Compound	Space group	Case	Method	Remark	Result	experiment
tetragonal CaFe2Si2	I4/mmm	Al substitutional on Si, site fraction 1/10	HSE06	-	N(E) within ~0.4 eV of EF 0.347 states/eV per atom; spin polarization near the Fermi level 6.13 %; net μ_spin per cell 25.03 Bohr magnetons; max. atomic spin moment ms 2.896 Bohr magnetons	-
CaSn2Sb	P4/mmm	-	rMS-RPBEl	-	N(E) within ~0.4 eV of EF 0.492 states/eV per atom	-
tetragonal HfNbIn(110) surface	I4mm	film thickness 12.5 Å	r²SCAN	-	E_surf 1.79 J m-2	-
tetragonal Pu4O4ICl3	I4mm	-	SevenNet-0 (machine-learned potential)	-	ΔHf -2.71 eV/atom	-
monoclinic HgZn2SSe2	Pm	-	HSE06	-	calculated maximum gap around the Fermi energy 1.295 eV; calculated occupied-unoccupied gap 1.295 eV	-
cubic ZrAu2Al	Fm-3m	Hf substitutional on Zr, site fraction 1/8	TM	doubtful: it includes the strain energy of another functional's geometry	substitution energy E_sub 0.14 eV	-
monoclinic As2Te3	-	Na substitutional on As (3-fold site), site fraction 1/12	HSE06+D3(BJ)	-	calculated occupied-unoccupied gap 0.000 eV	-
Li2BaSiSSe3	Cm	-	r²SCAN	-	hole effective mass (harmonic mean over directions) 0.801 mₑ; arithmetic mean of the Voigt and Reuss shear moduli 20.58 GPa; Young's modulus E in the Hill approximation 52.42 GPa; VRH Poisson's ratio 0.273; longitudinal sound velocity vl (polycrystalline) 4.178 km s⁻¹; vt (polycrystal) 2.333 km s⁻¹	-
Zr2PtSi2	P4/mbm	(100) surface, 9.5 Å film	HISS+SOC	-	N(E) within ~0.2 eV of EF 0.337 states/eV per atom	-
tetragonal NiZnAs(001) surface	P4/nmm	film thickness 11.0 Å	PBEsol	-	work function 4.51 eV	-
monoclinic Bi8Te3SeS2	Pm	-	rev-vdW-DF2	-	ΔHf -0.24 eV/atom	-
2H-CdI2	-	two-dimensional crystal, 2-layer-thick film	r²SCAN	-	ionisation energy 6.60 eV	-
FeAl	Imma	(001) surface, 8.2 Å film	r²SCAN	-	magnetic moment 1.24 μB per atom	-
KNaZnSe2	C2/c	(001) surface, 5.4 Å film	PBEsol	-	E_surf 0.28 J m-2	-
geikielite (MgTiO3)	R-3	-	HSE06	-	calculated maximum gap around the Fermi energy 5.369 eV; calculated occupied-unoccupied gap 5.369 eV	band gap 3.7 eV (geikielite)
tetragonal La2NiN2	I4/mmm	C substitutional on N, site fraction 1/10	r²SCAN	doubtful: the average over energy may be far from the value at the Fermi level itself, and can even change the other way	N(E) within ~0.4 eV of EF 0.475 states/eV per atom	-
PdIn4	P4/nbm	(101) surface, 4.3 Å film	PBEsol	-	E_surf 0.71 J m-2	-
rhombohedral Pd2AuSi4	R-3m	neutral antisite Si on the Au sublattice, 28-atom host supercell, chemical potentials taken from the elemental phases	SevenNet-l3i5 (machine-learned potential)	-	E_form 0.60 eV	-
1T-VS2	P-3m1	Te substituting for V, 11.1% Te	LDA	-	N(E) within ~0.4 eV of EF 0.712 states/eV per atom; net μ_spin per cell 0.000 Bohr magnetons; max. atomic spin moment ms 0.000 Bohr magnetons	-
orthorhombic CaW2B6	Immm	neutral antisite Ca on the W sublattice, cell size N_atoms = 27	HSE06	-	N(E) within ~0.4 eV of EF 0.185 states/eV per atom	-
rhombohedral SrNi4O8	R-3m	-	LDA	doubtful: it includes the strain energy of another functional's geometry	ΔHf -1.49 eV/atom	-
ZrTa2MoS8	Pmm2	-	r²SCAN+D3(BJ)	-	calculated energy gap 0.00 eV	-
Pd3Ni3Ge2Si	P-62m	(10-10) surface, 21.5 Å film	N12	-	N(E) within ~0.2 eV of EF 0.326 states/eV per atom	-
monoclinic KGeF2Cl(010) surface	P21/m	film thickness 8.8 Å	HSE06	-	mean nearest-neighbour (NN) spacing 2.101 Å; extent of the slab's atomic coordinates along the surface normal 8.668 Å; shortest interatomic distance 1.811 Å	-
tetragonal LaSc3Zn4	P4/mmm	Mg substitutional on Sc (site 2 of 3), site fraction 1/12	r²SCAN+D3(BJ)	-	substitution energy E_sub 0.30 eV	-
orthorhombic WRhPt(100) surface	Imm2	film thickness 5.5 Å	LDA	-	work function 5.04 eV	-
cubic Ti2WAl	Fm-3m	-	EAM (force field)	-	cell volume per atom 17.6 A^3/atom	-
orthorhombic Fe5CoPt4(110) surface	Pmmm	film thickness 6.5 Å	EAM (force field)	-	E_surf 2.34 J m-2	-
Ag2Cu2TeO6	-	(010)-cut slab, ≈9-Å-thick layer with the outermost Cu substituted by Cr, indices in the ordered crystal's lattice basis	BEEF-vdW	-	N(E) within ~0.2 eV of EF 0.315 states/eV per atom; spin polarization near the Fermi level -82.64 %; max. atomic spin moment ms 2.585 Bohr magnetons	-
triclinic SrCa2CuF8	P-1	neutral interstitial Cu, cell size N_atoms = 36	r²SCAN	-	net μ_spin per cell 2 Bohr magnetons; max. atomic spin moment ms 0.524 Bohr magnetons	-
tetragonal AgBGeO4	I-4	-	HSE06	-	calculated maximum gap around the Fermi energy 3.595 eV; calculated occupied-unoccupied gap 3.595 eV	-
monoclinic Au3GaAl2	P21/m	neutral antisite Ga on the Al sublattice (8-fold site), 24-atom host supercell, chemical potentials taken from the elemental phases	rMS-RPBEl	doubtful: it includes the strain energy of another functional's geometry	E_form 0.44 eV	-